DFT results

Crystal, Space group, System, Method, Result
orthorhombic perovskite SnSrO3, "Pnma, orthorhombic", -, r2SCAN, shear modulus μ 86 GPa; elastic modulus 218 GPa
Ti3NiC, Cmcm, "(011) surface, no spin", r2SCAN, work function φ 3.95 eV